Calculated properties

ωB97M-V//ωB97X-D3(BJ) gives the unimolecular decomposition of the free SnH2(C2H4) cation to H + SnH(C2H4)⁺ (remark: not checked against measurements) a dissociation energy at 0 K of 1.49 eV.
ωB97M-V//ωB97X-D3(BJ) gives the gas-phase dissociation LuMe3⁻ → LuMe2 + CH3⁻ (remark: not checked against measurements) a dissociation energy at 0 K of 3.51 eV.
ωB97M-V//ωB97X-D3(BJ) gives the gas-phase dissociation TeHPh⁻ → TePh + H⁻ (remark: not checked against measurements; the ion is at best metastable) a dissociation energy at 0 K of 1.70 eV.
ωB97M-V//ωB97X-D3(BJ) predicts that the gas-phase dissociation AlH(OiPr)⁻ → AlH⁻ + OiPr (remark: not checked against measurements) has a dissociation energy at 0 K of 4.51 eV.
ωB97M-V//ωB97X-D3(BJ) gives the gas-phase dissociation CoCl2(py)⁺ → CoCl2⁺ + pyridine (py: pyridine) (remark: not checked against measurements) a dissociation energy at 0 K of 3.21 eV.
ωB97M-V//ωB97X-D3(BJ) predicts that Y(NH2)2⁺ → Y(NH2)⁺ + NH2 (gas phase) (remark: not checked against measurements) has a dissociation energy at 0 K of 4.25 eV.
ωB97M-V//ωB97X-D3(BJ) gives the gas-phase dissociation IrCl(PF3)⁻ → Ir(PF3)⁻ + Cl (remark: not checked against measurements; unsure, as CCSD(T) disagrees; includes a large, rough spin-orbit shift; a ground state's spin is unsure) a dissociation energy at 0 K of 5.84 eV.
ωB97M-V//ωB97X-D3(BJ) gives the gas-phase dissociation Ir(CO)(NH3)⁺ → Ir(CO)⁺ + NH3 (remark: not checked against measurements) a dissociation energy at 0 K of 2.81 eV.
ωB97M-V//ωB97X-D3(BJ) gives the gas-phase dissociation GaHCl⁺ → GaH⁺ + Cl (remark: not checked against measurements) a dissociation energy at 0 K of 3.82 eV.
ωB97M-V//ωB97X-D3(BJ) predicts that the gas-phase dissociation Ir(Me-amd)(C2H4)⁺ → Ir(Me-amd)⁺ + C2H4 (Me-amd: N,N'-dimethylacetamidinato) (remark: not checked against measurements) has a dissociation energy at 0 K of 2.37 eV.
ωB97M-V//ωB97X-D3(BJ) predicts that the gas-phase dissociation AlH(NEtMe2)⁺ → Al(NEtMe2)⁺ + H (remark: not checked against measurements) has a dissociation energy at 0 K of 1.41 eV.
ωB97M-V//ωB97X-D3(BJ) gives the gas-phase dissociation SiCl(OMe)2⁺ → SiCl(OMe) + OCH3⁺ (rearranged) (remark: not checked against measurements) a dissociation energy at 0 K of 3.27 eV.
ωB97M-V//ωB97X-D3(BJ) predicts that the gas-phase dissociation SnF(OH)3⁻ → SnF(OH)2 + OH⁻ (remark: not checked against measurements) has a dissociation energy at 0 K of 3.37 eV.
ωB97M-V//ωB97X-D3(BJ) gives the gas-phase dissociation AlMe3(C2H4)⁻ → AlMe3⁻ + C2H4 (remark: not checked against measurements) a dissociation energy at 0 K of 1.06 eV.
ωB97M-V//ωB97X-D3(BJ) predicts that the gas-phase dissociation SnCl3(OPh)⁺ → SnCl3⁺ + OPh (remark: not checked against measurements) has a dissociation energy at 0 K of 2.86 eV.
ωB97M-V//ωB97X-D3(BJ) gives YCl2⁻ formation by gas-phase elimination of atomic Cl from YCl3⁻ (remark: not checked against measurements) a dissociation energy at 0 K of 5.21 eV.
ωB97M-V//ωB97X-D3(BJ) predicts that F⁻ formation from gas-phase TiF(OH)⁻ by neutral loss of Ti(OH) (remark: not checked against measurements; a ground state's spin is unsure) has a dissociation energy at 0 K of 4.00 eV.
ωB97M-V//ωB97X-D3(BJ) gives the unimolecular decomposition of the free CH2OH cation to H + HOCH⁺ (parent molecule: hydroxymethyl radical) (remark: not checked against measurements) a dissociation energy at 0 K of 4.83 eV.
ωB97M-V//ωB97X-D3(BJ) gives the fragmentation pathway [TeF4]⁺ → TeF3 + [F]⁺ (gas phase) (remark: not checked against measurements) a dissociation energy at 0 K of 9.56 eV.
ωB97M-V//ωB97X-D3(BJ) gives Br⁻ formation from gas-phase IrBr3⁻ by neutral loss of IrBr2 (remark: not checked against measurements; a ground state's spin is unsure) a dissociation energy at 0 K of 2.16 eV.
ωB97M-V//ωB97X-D3(BJ) gives the gas-phase dissociation SiCl2(SMe)⁻ → SiCl2 + SMe⁻ (remark: not checked against measurements) a dissociation energy at 0 K of 2.68 eV.
ωB97M-V//ωB97X-D3(BJ) gives the gas-phase dissociation Ru(allyl)I(CO)⁺ → Ru(allyl)I⁺ + CO (remark: not checked against measurements; far from the other functionals; a ground state's spin is unsure) a dissociation energy at 0 K of 1.63 eV.
ωB97M-V//ωB97X-D3(BJ) gives NH2⁻ loss from RhCl2(NH2)⁻ to form RhCl2 in the gas phase (remark: not checked against measurements) a dissociation energy at 0 K of 4.56 eV.
ωB97M-V//ωB97X-D3(BJ) gives the gas-phase dissociation GeMe(NH2)3⁺ → Ge(NH2)3⁺ + CH3 (remark: not checked against measurements) a dissociation energy at 0 K of 0.98 eV.